Calculated properties

## third transition state in the aqueous cleavage of the Si-As bond of SiH2(OH)-AsH2 (a cluster model of arsenic-doped silicon) by F⁻ with NH4⁺, 3 further explicit waters, etchant at 1 mol/L, its parts already together, associative path; at this point: H transfer
B3LYP-D4/C-PCM results
length of the Si–As bond to the leaving group: 4.156 Å
imaginary frequency magnitude: 1033 cm^-1